Simulation summary

H2 adsorbed on a full inhibitor layer of trimethoxy(phenyl)silane (bound by SiPh(OMe)3 + H* → SiC8H11O2* + CH4O; 2.1 per nm²) on amorphous SiO2 surface bearing 4.1 OH groups per nm² (1.45 nm² cell) was studied in optB88-vdW//r²SCAN+rVV10 (remark: r2SCAN+rVV10 missed its lab check on layers' densities and losses; one patch of a glass that a learned potential made; the slab has a lower form), where its molecular ΔE_ads (negative for binding) equals -0.06 eV.